Calculated properties

At the transition-state theory on HSE06-D3(BJ)//r2SCAN+rVV10 with a CCSD(T) cluster correction level, the etch step (*O)3ZrF + HCl(g) → (*O)2ZrClF···*OH (HCl adding across the Zr-O back bond; Zr in place of the reacting Si atom) on (101) surface of α-cristobalite SiO$_2$ with a single-silanol density of 4.9 nm⁻² (simulation box with 1.63 nm² in-plane area) (remark: r2SCAN+rVV10 missed its lab check on barriers) shows a log10 of the forward rate per vacant site (s⁻¹) from the gas at a reactant partial pressure of 1 Torr and 25 °C of 4.3, a log10 of the forward rate per vacant site (s⁻¹) from the gas at a reactant partial pressure of 1 Torr and 250 °C of 3.5 and a log10 of the forward rate per vacant site (s⁻¹) from the gas at a reactant partial pressure of 1 Torr and 600 °C of 3.2.

At the transition-state theory on ωB97M-V//r2SCAN+rVV10 with a CCSD(T) cluster correction level, the etch step (*Si)SiF3 + HF(g) → *SiH + SiF4(g) (HF breaking the last Si-Si back bond; once the site has reacted with 2 F2; Ge in place of one of the site's Si neighbours) on Si(100)-(2×1) slab fully F-capped at the dimers, one F per dimer atom (periodic surface cell, 1.18 nm² in area) (remark: r2SCAN+rVV10 missed its lab check on barriers) shows a base-10 logarithm of the forward rate per unoccupied site in s⁻¹, from the gas at 1 Torr, 25 °C of -21.8, a base-10 logarithm of the forward rate per unoccupied site in s⁻¹, from the gas at 1 Torr, 250 °C of -11.6, a base-10 logarithm of the forward rate per unoccupied site in s⁻¹, from the gas at 1 Torr, 600 °C of -6.0, a log10 of the kinetic constant in s⁻¹ for the adsorbed molecule passing over the barrier at 25 °C of -17.1, a log10 of the kinetic constant in s⁻¹ for the adsorbed molecule passing over the barrier at 250 °C of -5.0 and a log10 of the kinetic constant in s⁻¹ for the adsorbed molecule passing over the barrier at 600 °C of 1.4.

At the transition-state theory on r2SCAN+rVV10 level, the reaction SnCl4(g) + H* → SnCl3* + HCl(g) (exchange with a surface group; the two bonds swap partners) at a surface Ge atom on Ge(111) surface covered with adsorbed hydrogen (slab model with a 1.25 nm² lateral cell) (remark: not checked against measurements; a lower path may exist) shows a log10 of the rate in s⁻¹ per unoccupied site for gas-phase reactant at 1 Torr crossing the barrier at 300 °C of -8.1, a log10 of the rate in s⁻¹ per unoccupied site for gas-phase reactant at 1 Torr crossing the barrier at 400 °C of -6.5, a log10 of the rate in s⁻¹ per unoccupied site for gas-phase reactant at 1 Torr crossing the barrier at 500 °C of -5.4, a log10[k(300 °C)/s⁻¹], starting from the adsorbed state of 0.6, a log10[k(400 °C)/s⁻¹], starting from the adsorbed state of 2.5 and a log10[k(500 °C)/s⁻¹], starting from the adsorbed state of 3.9.